r2SCAN run on La2Ru3Si3 (No. 129) finished: magnetization M = 0.0 μ_B/atom
r2SCAN+rVV10 run on Na2ThP2 (No. 164) finished: magnetization M = 0.0 μ_B/atom
PBEsol run on TiV4C4 (No. 87) finished: magnetization M = 0.0 μ_B/atom
PBEsol run on antiperovskite Ti3InC finished: magnetization M = 0.0 μ_B/atom
r2SCAN+rVV10 run on SrGeTeO6 (No. 149) finished: magnetization M = 0.0 μ_B/atom
PBE run on Cu2S3 (No. 2) finished: magnetization M = 0.0 μ_B/atom
PBE run on La2MnAlO6 (No. 87) finished: magnetization M = 0.0 μ_B/atom
r2SCAN+rVV10 run on Na2AgTaS4 (No. 121) finished: magnetization M = 0.0 μ_B/atom
r2SCAN run on Y3FeO6 (No. 146) finished: magnetization M = 0.0 μ_B/atom
r2SCAN+U run on Ni3Mo2O8(SeO3) (No. 2) finished: magnetization M = 0.0 μ_B/atom
r2SCAN run on Fe3NiP4 (No. 26) finished: magnetization M = 0.0 μ_B/atom
r2SCAN+rVV10 run on AgNbI6 (C2221) finished: magnetization M = 0.0 μ_B/atom
r2SCAN+rVV10 run on K2NaGaAs2 (No. 72) finished: magnetization M = 0.0 μ_B/atom
PBEsol run on rock-salt LiF finished: magnetization M = 0.0 μ_B/atom
r2SCAN run on half-Heusler MgAgAs finished: magnetization M = 0.0 μ_B/atom
HSE06 run on TlF3 (P63/m) finished: magnetization M = 0.0 μ_B/atom
r2SCAN run on La2Fe3Co2Ni12 (No. 166) finished: magnetization M = 1.0 μ_B/atom
r2SCAN+U run on CoCl3 (No. 148) finished: magnetization M = 0.0 μ_B/atom
PBE run on Zr3N4 (No. 148) finished: magnetization M = 0.0 μ_B/atom
r2SCAN run on orthorhombic KMgCl3 finished: magnetization M = 0.0 μ_B/atom
r2SCAN run on KAuO2 (No. 127) finished: magnetization M = 0.0 μ_B/atom
r2SCAN run on Ca2CuFeN2 (No. 132) finished: magnetization M = 0.0 μ_B/atom
PBE run on double perovskite Ca3WO6 finished: magnetization M = 0.0 μ_B/atom
r2SCAN+rVV10 run on Rb2AsTe3 (No. 2) finished: magnetization M = 0.0 μ_B/atom
vdW-DF-cx run on Sm(OH)F2·H2O (Cm) (remark: 4f moments left out) finished: magnetization M = 0.0 μ_B/atom
optB86b-vdW run on Na4PdSe2S (No. 71) finished: magnetization M = 0.0 μ_B/atom
r2SCAN+rVV10 run on K7Si3C32F21 (P3) finished: magnetization M = 0.0 μ_B/atom
r2SCAN run on BaSrRh2Sn2 (No. 129) finished: magnetization M = 0.0 μ_B/atom
r2SCAN run on NaZnN (No. 198) finished: magnetization M = 0.0 μ_B/atom
PBE run on Li2Nd2Si3 (No. 63) (remark: 4f moments left out) finished: magnetization M = 0.0 μ_B/atom
r2SCAN+U run on CaFeMo2O8 (No. 13) (remark: the magnetic order is undecided) finished: magnetization M = 0.3 μ_B/atom
r2SCAN+U run on TlCr3O8 (No. 12) finished: magnetization M = 0.0 μ_B/atom